Computed values

AM05 run on GaAgZr [C2/m] finished: N(E) within ~0.2 eV of E_F = 0.623 states/eV per atom
DFT-r2SCAN run on Rh2TaB4 [Immm], ε_[001] = +1.5%, uniaxial finished: N(E) within ~0.2 eV of E_F = 0.210 states/eV per atom, strain energy = 2.889 meV atom⁻¹, uniaxial stress σ (positive in tension) = 6.497 GPa
DFT-PBEsol run on Cd4SSe3 [Pmmm], with the lattice vectors of Sn4SSe3 finished: N(E) within ~0.2 eV of E_F = 0.352 states/eV per atom
rSCAN run on InPt2TiSr [I-4m2] finished: N(E) within ~0.2 eV of E_F = 0.976 states/eV per atom